At the DD-PBE0 on HSE06 geometries level, Pd incorporated on the Hf sublattice in monoclinic HfO2 (+1 charge state, S = 1/2, symmetry close to C1) shows a total spin population on the Hf atoms of -0.02 electrons, a total spin population on the O atoms of 0.96 electrons and a total spin population on the Pd atoms of 0.06 electrons.